## tetragonal Si5C (I-4m2, tetragonal), under 10 GPa pressure
mBEEF results
N(E) within ~0.2 eV of EF: 0.043 states/eV per atom

## tetragonal GaV2 (I4/mmm, tetragonal)
MS-PBEl results
N(E) within ~0.2 eV of EF: 0.915 states/eV per atom
⟨vF⟩: 2.665 10⁵ m/s

## tetragonal TiHf3N4 (I4/mmm, tetragonal)
r2SCAN results
N(E) within ~0.2 eV of EF: 0.345 states/eV per atom

## orthorhombic AlCd4 (Immm, orthorhombic)
PBEsol results
remark: doubtful
N(E) within ~0.2 eV of EF: 0.321 states/eV per atom

## In3Li (Pm-3m), on the lattice of In3Ga
HSE06 results
remark: doubtful: differences from other cells or methods may come from unequal k-meshes, smearings or other settings
N(E) within ~0.2 eV of EF: 0.461 states/eV per atom
⟨vF⟩: 10.28 10⁵ m/s

## cubic GaZnTiCa (F-43m, cubic)
r2SCAN results
N(E) within ~0.2 eV of EF: 0.632 states/eV per atom
⟨vF⟩: 2.570 10⁵ m/s
spin polarisation of the electronic states near the Fermi level: 56.98 %
largest atomic spin magnetic moment: 1.135 Bohr magnetons
direction-averaged Drude plasma frequency: 3.084 eV
direction-averaged ρλ: 31.65 10⁻¹⁶ Ω m²

## orthorhombic SnGaYLa (Amm2, orthorhombic)
HSE06 results
N(E) within ~0.2 eV of EF: 0.652 states/eV per atom
⟨vF⟩: 3.402 10⁵ m/s
polycrystalline shear modulus in the Voigt-Reuss-Hill approximation: 41.54 GPa
Young's modulus E in the Hill approximation: 102.3 GPa
ν_VRH: 0.232
longitudinal sound velocity vl (polycrystalline): 4.395 km/s

## trigonal GeSi6C (P3m1, trigonal), under biaxial strain of +0.5% in the (0001) plane
PBEsol results
N(E) within ~0.2 eV of EF: 0.109 states/eV per atom
strain energy per atom: 0.581 meV/atom
mean in-plane stress (negative in compression): 1.014 GPa

## orthorhombic GaBa2Si (Amm2, orthorhombic)
LDA results
N(E) within ~0.2 eV of EF: 0.814 states/eV per atom
⟨vF⟩: 2.350 10⁵ m/s

## cubic CuNi4Sc (F-43m, cubic), under 4 GPa pressure
HISS results
N(E) within ~0.2 eV of EF: 0.391 states/eV per atom

## cubic InNi3 (Pm-3m, cubic), uniaxial strain ∥ [110]: +2%, transverse dimensions constant
r²SCAN+rVV10 results
N(E) within ~0.2 eV of EF: 0.692 states/eV per atom
⟨vF⟩: 2.935 10⁵ m/s
spin polarisation of the electronic states near the Fermi level: -63.72 %
largest atomic spin magnetic moment: 0.364 Bohr magnetons
strain energy per atom: 4.577 meV/atom
uniaxial stress (tension positive): 5.641 GPa

## cubic GaCuY2 (Fm-3m, cubic)
r2SCAN results
N(E) within ~0.2 eV of EF: 0.612 states/eV per atom
⟨vF⟩: 3.191 10⁵ m/s
direction-averaged Drude plasma frequency: 3.201 eV
direction-averaged ρλ: 19.00 10⁻¹⁶ Ω m²